{"formula": "Th2CAs(10-11) slab", "sg": "No. 194", "xc": "r²SCAN+rVV10", "surface energy γ [J/m²]": 1.33}